Simulation summary

Within DFT-PBE, a neutral Pt-on-Te antisite (site 1 of 3) in Pt3Te5Se in R3 (36-atom cell) is found to have an average outward relaxation of the first-neighbor shell around the defect of -0.091 Å and a greatest distance moved by any host atom of 0.334 Å.
Within DFT (r2SCAN), a neutral Si-site vacancy (next to 6 Si, 4 Ti and 2 Zr) in ordered Zr0.25Ti0.75Si2 in Amm2 (supercell size: 36 atoms) is found to have an average outward relaxation of the first-neighbor shell around the defect of -0.032 Å and a greatest distance moved by any host atom of 0.219 Å.
Within DFT (r2SCAN), neutral antisite Al on the In sublattice (site 1 of 2) in AlIn2N3 in P3m1 (supercell size: 24 atoms) is found to have an average outward relaxation of the first-neighbor shell around the defect of -0.201 Å and a greatest distance moved by any host atom of 0.248 Å.
Within DFT-PBEsol, neutral antisite Bi on the Sc sublattice in BiScO2Te in Fmm2 (-2% biaxial epitaxial strain on (110) (ordered-phase indexing), 25-atom simulation cell) is found to have an average outward relaxation of the first-neighbor shell around the defect of 0.071 Å and a greatest distance moved by any host atom of 0.101 Å.
Within DFT-PBEsol, a neutral Ga-on-Al antisite (site 1 of 3) in GaAl3B2N6 in Cm (36-atom cell) is found to have an average outward relaxation of the first-neighbor shell around the defect of 0.040 Å and a greatest distance moved by any host atom of 0.062 Å.
Within DFT-PBE, neutral antisite Na on the Nb sublattice in ordered NaTa0.5Nb0.5O3 in R-3 (supercell size: 40 atoms) is found to have an average outward relaxation of the first-neighbor shell around the defect of 0.160 Å and a greatest distance moved by any host atom of 0.376 Å.
Within DFT (r2SCAN), a neutral S vacancy (next to 1 Cd and 3 Zn) in Cd3ZnS2Se2 in P3m1 (32-atom cell) is found to have an average outward relaxation of the first-neighbor shell around the defect of -0.001 Å and a greatest distance moved by any host atom of 0.859 Å.
A neutral Se-on-S antisite (site 2 of 3) in Cd5S3SeTe in Cm (30-atom cell) was studied in DFT-PBEsol, where its average outward relaxation of the first-neighbor shell around the defect equals 0.084 Å and its greatest distance moved by any host atom equals 0.086 Å.
A neutral Hf-site vacancy in Nb3HfN4 in P-6m2 (supercell size: 32 atoms) was studied in DFT-PBEsol, where its average outward relaxation of the first-neighbor shell around the defect equals 0.043 Å and its greatest distance moved by any host atom equals 0.054 Å.
Within DFT-PBEsol, neutral antisite Si on the Ge sublattice in ordered Ge0.5Si0.5O2 in I41md (supercell size: 48 atoms) is found to have an average outward relaxation of the first-neighbor shell around the defect of -0.072 Å and a greatest distance moved by any host atom of 0.079 Å.
A neutral O-site vacancy (site 3 of 3) in IrRh3O8 in C2/m (supercell size: 24 atoms) was studied in DFT-PBE, where its average outward relaxation of the first-neighbor shell around the defect equals -0.024 Å and its greatest distance moved by any host atom equals 0.053 Å.
A neutral Te-site vacancy (site 4 of 5) in Ge2Sb2Te5 in Cm (supercell size: 36 atoms) was studied in DFT-PBE, where its average outward relaxation of the first-neighbor shell around the defect equals 0.147 Å and its greatest distance moved by any host atom equals 0.210 Å.
A neutral Ga vacancy in CuPt-ordered GaInAs2 in R3m (28-atom cell) was studied in DFT (r2SCAN), where its average outward relaxation of the first-neighbor shell around the defect equals -0.587 Å and its greatest distance moved by any host atom equals 2.215 Å.
A neutral Cl-site vacancy (1-fold site) in ordered CsGeCl1.5Br1.5 in Cm (supercell size: 30 atoms) was studied in DFT-PBEsol, where its average outward relaxation of the first-neighbor shell around the defect equals -0.574 Å and its greatest distance moved by any host atom equals 0.579 Å.
Within DFT-PBE, a neutral Ce-site vacancy in cubic CeO2 (supercell size: 24 atoms) is found to have an average outward relaxation of the first-neighbor shell around the defect of 0.116 Å and a greatest distance moved by any host atom of 0.116 Å.
A neutral O-site vacancy (site 1 of 9) in β-CaSiO3 in P-1 (supercell size: 30 atoms) was studied in DFT (r2SCAN), where its average outward relaxation of the first-neighbor shell around the defect equals -0.262 Å and its greatest distance moved by any host atom equals 0.299 Å.
A neutral N-site vacancy (site 1 of 3) in ordered Ta0.4Nb0.6N in P-6m2 (supercell size: 40 atoms) was studied in DFT (r2SCAN), where its average outward relaxation of the first-neighbor shell around the defect equals 0.014 Å and its greatest distance moved by any host atom equals 0.024 Å.
A neutral Ge-site vacancy (next to 4 Si) in ordered Sn0.5Ge0.25Si0.25 in P3m1 (supercell size: 32 atoms) was studied in DFT (r2SCAN), where its average outward relaxation of the first-neighbor shell around the defect equals -0.649 Å and its greatest distance moved by any host atom equals 2.347 Å.
Within DFT (r2SCAN), a neutral Sn-site vacancy (site 1 of 2) in ordered Sn0.25Ge0.125Si0.625 in R3m (supercell size: 32 atoms) is found to have an average outward relaxation of the first-neighbor shell around the defect of -0.814 Å and a greatest distance moved by any host atom of 2.814 Å.
Within r2SCAN+D3(BJ), a neutral S-site vacancy in ordered In0.75Ga0.25Se0.75S0.25 in P3m1 (supercell size: 32 atoms) is found to have an average outward relaxation of the first-neighbor shell around the defect of -0.226 Å and a greatest distance moved by any host atom of 0.226 Å.
A neutral C-site vacancy in WHfC in P3m1 (supercell size: 27 atoms) was studied in DFT (r2SCAN), where its average outward relaxation of the first-neighbor shell around the defect equals 0.034 Å and its greatest distance moved by any host atom equals 0.073 Å.
Within DFT-PBE, a neutral Nb-site vacancy (site 1 of 2) in Nb2ScLaO8 in I-4 (supercell size: 24 atoms) is found to have an average outward relaxation of the first-neighbor shell around the defect of 0.514 Å and a greatest distance moved by any host atom of 0.887 Å.
A neutral S-site vacancy (site 4 of 4) in ordered W0.5Mo0.5SSe in P3m1 (supercell size: 36 atoms) was studied in PBE+D3(BJ), where its average outward relaxation of the first-neighbor shell around the defect equals -0.042 Å and its greatest distance moved by any host atom equals 0.043 Å.
A neutral Pd-on-Cd antisite in Pd5CdAs in P4/mmm (28-atom cell) was studied in DFT (r2SCAN), where its average outward relaxation of the first-neighbor shell around the defect equals -0.033 Å and its greatest distance moved by any host atom equals 0.043 Å.